DFT results

crystal  space group  case  method  remark  result
Mo2As3  P21/m  (001) surface, 8.6 Å film  LDA  -  mean density of states in a window of roughly ±0.2 eV centred on E_F 0.759 states/eV per atom
monoclinic PdMnTe4  C2/m, no. 12  (010) facet, 8.0 Å thick film  HLE17  -  mean density of states in a window of roughly ±0.2 eV centred on E_F 0.491 states/eV per atom; near-E_F spin polarization 27.33 %; maximum local spin moment 4.023 μB
Cu2SnS3  Imm2  (010) surface, 22.8 Å film  r²SCAN  -  mean density of states in a window of roughly ±0.2 eV centred on E_F 0.036 states/eV per atom
tetragonal Zn3AuIr2  P4/mmm, no. 123  (101) facet, 11.6 Å thick film  r2SCAN+SOC  -  mean density of states in a window of roughly ±0.2 eV centred on E_F 0.422 states/eV per atom
tetragonal PtRh2V3  P4/mmm, no. 123  (110) facet, 5.7 Å thick film  PBEsol  -  mean density of states in a window of roughly ±0.2 eV centred on E_F 1.223 states/eV per atom
InPtSr  -  (001)-oriented film, slab thickness of about 14 Å, indexed in the ordered cell, Pt atoms nearest the surface replaced with Au  PBEsol  -  mean density of states in a window of roughly ±0.2 eV centred on E_F 0.566 states/eV per atom
tetragonal RhTi2  I4/mmm, no. 139  (110) facet, 10.7 Å thick film  PBEsol  -  mean density of states in a window of roughly ±0.2 eV centred on E_F 1.089 states/eV per atom
tetragonal InY5Se4  I4/m, no. 87  (100) facet, 9.2 Å thick film  r²SCAN  -  mean density of states in a window of roughly ±0.2 eV centred on E_F 0.402 states/eV per atom
tetragonal AlAu  I4/mcm, no. 140  -  PBEsol+D3(BJ)  -  mean density of states in a window of roughly ±0.2 eV centred on E_F 0.292 states/eV per atom
tetragonal Ni2HfSi2  I4/mmm, no. 139  (100) facet, 5.6 Å thick film  r²SCAN  -  mean density of states in a window of roughly ±0.2 eV centred on E_F 0.693 states/eV per atom
Pd7Au5  C2/m  (100) surface, 12.8 Å film  r²SCAN  -  mean density of states in a window of roughly ±0.2 eV centred on E_F 1.184 states/eV per atom
hexagonal ZrSc2O  P6_3/mmc, no. 194  (10-10) facet, 5.4 Å thick film  PBEsol  doubtful: the average over energy may be far from the value at the Fermi level itself, and can even change the other way  mean density of states in a window of roughly ±0.2 eV centred on E_F 1.036 states/eV per atom
tetragonal Al5Ti4  I4/mmm, no. 139  -  PBEsol  -  mean density of states in a window of roughly ±0.2 eV centred on E_F 0.832 states/eV per atom
tetragonal Nb2TiSi2  P4/mbm, no. 127  -  vdW-DF2  -  mean density of states in a window of roughly ±0.2 eV centred on E_F 0.302 states/eV per atom
Co2PtNi3  Amm2  (010) surface, 7.7 Å film  r²SCAN  -  mean density of states in a window of roughly ±0.2 eV centred on E_F 0.937 states/eV per atom; near-E_F spin polarization -64.09 %; maximum local spin moment 2.219 μB
CrGdO4 zircon  -  (110) facet, 10.1 Å thick film  PBEsol  doubtful: the average over energy may be far from the value at the Fermi level itself, and can even change the other way  mean density of states in a window of roughly ±0.2 eV centred on E_F 0.599 states/eV per atom
monoclinic SnAuPd4  C2/m, no. 12  (100) facet, 16.7 Å thick film  PBEsol  -  mean density of states in a window of roughly ±0.2 eV centred on E_F 0.484 states/eV per atom
Ti2Pt3Zn2  R-3m  (0001) surface, 19.9 Å film  LDA  -  mean density of states in a window of roughly ±0.2 eV centred on E_F 0.507 states/eV per atom
hexagonal GaMg2  P6_3/mmc, no. 194  (10-10) facet, 10.8 Å thick film  PBEsol+D3(BJ)  doubtful  mean density of states in a window of roughly ±0.2 eV centred on E_F 0.347 states/eV per atom
Co2Pd  P-62m  (10-10) surface, 15.5 Å film  HSEsol  doubtful: the cells may be in different spin or electronic states, so their differences needn't come from the stated change  mean density of states in a window of roughly ±0.2 eV centred on E_F 0.251 states/eV per atom; near-E_F spin polarization -18.00 %; maximum local spin moment 2.259 μB
tetragonal YMg2Sr  P4/mmm, no. 123  -  r²SCAN  -  mean density of states in a window of roughly ±0.2 eV centred on E_F 0.952 states/eV per atom; avg. Fermi velocity v_F 3.145 10⁵ m/s
AuSn  P4/mmm  (110) surface, 9.7 Å film  WC  doubtful  mean density of states in a window of roughly ±0.2 eV centred on E_F 0.405 states/eV per atom
monoclinic PtRuTa2  C2/m, no. 12  (001) facet, 14.5 Å thick film  HSE06  -  mean density of states in a window of roughly ±0.2 eV centred on E_F 0.577 states/eV per atom
MgTi2Mo  P4/mmm  (110) surface, 6.8 Å film  optPBE-vdW  -  mean density of states in a window of roughly ±0.2 eV centred on E_F 1.355 states/eV per atom